First-principles data

Q: What does HSE give for Zr2MoAu [P4/mmm, tetragonal]?
A: The density of states within about 0.4 eV of the Fermi level is 0.621 states/eV per atom.

Task: estimate the PET-OMAD-S (machine-learned potential) result for Nb2Mo2O9N [P1, triclinic] (close dopant pair).
Answer: interaction energy of the pair (negative for attraction) -0.840 eV

Q: What does GGA-PBEsol give for Ca at the Sr position (Ca_Sr) in Sr2Al3Sn [R-3m, rhombohedral] (1 of 8 replaced)?
A: The density of states within about 0.4 eV of the Fermi level is 0.424 states/eV per atom.

Task: estimate the vdW-DF2 result for a neutral vacancy on the Ir sublattice (V_Ir) in IrCu2Al4 [Cmmm, orthorhombic] (28 atoms per supercell).
Answer: density of states within about 0.4 eV of the Fermi level 0.234 states/eV per atom

Task: estimate the r2SCAN+D3(BJ)-ATM result for Pd at the Au position (Pd_Au) in AuCu2Zn [I4/mmm, tetragonal] (1 of 8 replaced).
Answer: density of states within about 0.4 eV of the Fermi level 0.280 states/eV per atom

Task: estimate the r2SCAN+D4 result for the AuCuGa2O4(11-20) surface [P-6m2, hexagonal] (6.0 Å thick film).
Answer: computed smallest direct gap 0.710 eV

Task: estimate the GGA-PBEsol result for a neutral vacancy on the Te sublattice (V_Te) in a sheet of zirconium monotelluride (36 atoms per supercell).
Answer: work function 3.70 eV

Task: estimate the GGA-PBEsol result for the (010) surface of Ba2ThCu2Se5 [C2/m] (6.3 Å film).
Answer: ionization potential 3.75 eV

Q: What does GGA-PBEsol give for the InGa4PSb4(11-20) surface [R3m, rhombohedral] (8.6 Å thick film)?
A: The computed band gap is 0.64 eV.

Q: What does WC give for Ti3Co2Cu3 [P-62m, hexagonal] (remark: doubtful: it includes the strain energy of another functional's geometry)?
A: The formation energy is -0.21 eV per atom.

Task: estimate the PBE0 result for Mg2Ag4Ga2OF13 [P1, triclinic] (close dopant pair).
Answer: computed gap between filled and empty levels 1.976 eV, net spin moment of the cell 2 μB and largest spin moment on one atom 0.598 μB

Q: What does r2SCAN+rVV10 give for Rb substituting for Ba (7-fold site) in Ba2MgAs2 [Cmc21] (1 in 12)?
A: The substitution energy is 2.49 eV.